First-principles data

Si(100)-(2×1) with the dangling bond of every dimer atom saturated by one F, Ta atom (bonded to 5 N, and to F of the surface) of intact adsorbed Ta(NMe2)5, coverage 0.85 × 10¹⁴ cm⁻² | r2SCAN on r2SCAN+rVV10 geometries (remark: at best metastable, as a reacted form is lower) | ground-state QTAIM charge of Ta 2.59 e | atoms-in-molecules (AIM) charge on Ta with the core vacancy present and its charge counted 2.30 e | screening electrons gained by the adsorbate with the core hole (Bader count, which overstates charge transfer) 0.16
clean α-Al2O3(0001) surface, Ta atom (bonded to 5 F, and to 3 O of the surface) of intact adsorbed TaF5, coverage 0.73 × 10¹⁴ cm⁻² | r2SCAN on r2SCAN+rVV10 geometries | ground-state QTAIM charge of Ta 3.08 e
NbB2 (P6/mmm), Ta migration by the interstitial mechanism | DFT (r2SCAN) | Bader charge on Ta in the most stable configuration 0.90 e | local magnetic moment on Ta in the most stable configuration 0 μB | relaxation volume Ω_rel of the lowest-energy state 30.0 Å^3 | closest Ta-B contact in the lowest-energy structure 2.23 angstrom | closest Ta-Nb contact in the lowest-energy structure 2.56 angstrom
adsorbate-free cubic-phase TaN(100) with structural distortion, surface Ta atom (bonded to 5 N, and to F of the adsorbate; 0.6 Å below the adsorbate-free surface's top heavy atom; one of 3 alike) beside intact adsorbed WF6, coverage 0.65 × 10¹⁴ cm⁻² | r2SCAN on r2SCAN+rVV10 geometries (remark: the thin slab distorts; the surface is metastable, as it has a lower form; a lower magnetic state wasn't used; a bond of the surface opens) | ground-state QTAIM charge of Ta 1.99 e | atoms-in-molecules (AIM) charge on Ta with the core vacancy present and its charge counted 1.49 e | spread of the Ta 4f7/2 initial-state shifts across like atoms (highest minus lowest) 0.17 eV